Computed values

- ScAg$_2$In (space group Fm-3m): DFT (r2SCAN) C11 105 GPa, C12 91.1 GPa, C44 64.8 GPa